Calculated properties

Calculations on MgCo5(P2O7)4 [P-1] with r²SCAN+U yield an average QTAIM atomic volume of Mg of 5.9 Å³, an average QTAIM atomic volume of Co of 9.3 Å³, an average QTAIM atomic volume of P of 2.8 Å³ and an average QTAIM atomic volume of O of 16.3 Å³.

With r2SCAN, we obtain for tetragonal SnNiTi₁₀Sb₄ [I422] a color coordinate L* of 72, an a* value of 3, a color parameter b* of 1 and a metric chroma C*ab of 3.

With r2SCAN, we obtain for trigonal Zn₂EuP₂ [P3̄m1] a solar absorptivity of the opaque material of 67 %, a fraction of daylight transmitted by a 10-nm-thick film of 46 %, a hyperbolic bandwidth of 0.00 eV and a mean imaginary dielectric constant ε₂ due to interband transitions at wavelengths of 800 to 2500 nm of 4.8.

With r2SCAN, we obtain for NbCo2B2 [I4/mmm] a Nb-site Vzz of -7.57 ×10²¹ V/m², a Nb quadrupolar asymmetry parameter ηQ of 0.00, a magnitude of CQ(Nb) of 58.6 MHz, a highest zero-field quadrupole resonance frequency of the Nb nuclei of 9.76 MHz, a Co-site Vzz of 2.55 ×10²¹ V/m² and a Co quadrupolar asymmetry parameter ηQ of 0.00.